compound, symmetry, functional, remark, formation energy per atom [eV per atom]
ScZrIr2, "Fm-3m, no. 225", TM, doubtful: it includes the strain energy of another functional's geometry, -0.84
NaLiIn2Te4, I-4, DFT-r2SCAN, -, -0.76
TiCu2Ir, "Fm-3m, no. 225", PBEsol+SOC, -, -0.15
YPdGa2Al4, "P4/mmm, no. 123", DFT-PBEsol, -, -0.56
ZrAg5Ga, "P4/mmm, no. 123", optB88-vdW, -, 0.12
RbTl2InBr4, "P2/m, no. 10", DFT (LDA), doubtful: it includes the strain energy of another functional's geometry, -1.21
ordered Sn0.5Ge0.25Si0.25O2, "C2/m, no. 12", DFT-PBEsol, -, -1.91
Mg4GeSe2S3, Cm, DFT-HSE06, -, -1.21
Al8P7As, R3m, PET-OMAD-S (machine-learned potential), -, -0.55
GaB4N4P, "R3m, no. 160", PET-MAD-S 1.6 (machine-learned potential), -, -0.57
Sc3Zn2Ga, P-3m1, DFT (LDA), -, -0.51
MgHfZn, "I4mm, no. 107", r²SCAN+rVV10, -, -0.07
BaPb2SrO4, P4/mmm, SevenNet-l3i5 (machine-learned potential), -, -1.76
Zr3In, "P63/mmc, no. 194", DFT-HSE06, -, -0.26
CaIrB, "P-6m2, no. 187", N12, -, -0.39
SrGeF6, "Fm-3m, no. 225", DFT-HSE06, -, -3.22
TiPtSSe3, "Pm, no. 6", r²SCAN+rVV10, doubtful: it includes the strain energy of another functional's geometry, -0.88
TaTiMo2P4, "Amm2, no. 38", DFT-PBEsol, -, -0.94
MgPd3Ag2, "P-3m1, no. 164", DFT-HSE06, -, -0.43
AlSe, "Pnnm, no. 58", DFT-r2SCAN, -, -0.77
Ti2AuB2, "Cmmm, no. 65", r²SCAN+SOC, -, -0.82
Fr2LuAgI5Br, "I4mm, no. 107", r²SCAN+SOC, -, -1.59
CsAgAlF6, "C2, no. 5", PBEsol+D3, doubtful: it includes the strain energy of another functional's geometry, -2.55
ZrAuHg4, "P6/mmm, no. 191", DFT-HSE06, -, -0.03